DFT results

We ran DFT-PBE on intermetallic SrCoAl4 in Cmcm and found that its largest local spin magnetic moment μ_spin is 0.000 μB.
When the thallium cobalt oxide Tl6CoO4 in P42/nmc is calculated with PBE+U, the largest local spin magnetic moment μ_spin is 2.640 μB.
When Ni3SnAgLiO8 in R3m is calculated with DFT-PBEsol, the largest local spin magnetic moment μ_spin is 0.449 μB.
We ran DFT-PBEsol on the lithium chromium oxide LiCr3O8 in Pnnm (magnetic moments reversed on every other (001) plane) and found that its largest local spin magnetic moment μ_spin is 2.025 μB and its total energy with respect to the ferromagnetically initialized calculation is -13.97 meV per Cr atom.
We ran PBE+U on Fe2Na2Ge2O7 in Ama2 and found that its largest local spin magnetic moment μ_spin is 3.710 μB.
We ran DFT-PBEsol on the manganese zinc aluminum telluride MnZnAl4Te8 in C2 ((001) in-plane biaxial strain of -1%) and found that its largest local spin magnetic moment μ_spin is 4.078 μB, its strain energy per atom is 1.023 meV/atom and its average in-plane stress (tensile positive) is -0.555 GPa.
We ran HSEsol on NiCdSi2O6 in C2/c and found that its largest local spin magnetic moment μ_spin is 1.751 μB.
We ran vdW-DF-C09 on the magnesium cobalt oxide MgCo5O6 in P3m1 (8 GPa) and found that its largest local spin magnetic moment μ_spin is 2.454 μB.
We ran RPBE on the magnesium cobalt oxide MgCo2O3 in P3m1 (16 GPa) and found that its largest local spin magnetic moment μ_spin is 2.129 μB.
We ran DFT-r2SCAN on the cobalt zirconium niobium oxide CoZrNb2O8 in P2 and found that its largest local spin magnetic moment μ_spin is 2.700 μB.
We ran DFT-PBE on V3Pd10Tl9 in C2/m and found that its largest local spin magnetic moment μ_spin is 2.390 μB.
We ran MS2 on Mn2AsCl in P4mm ((001) in-plane biaxial strain of +2.4%) and found that its largest local spin magnetic moment μ_spin is 3.829 μB.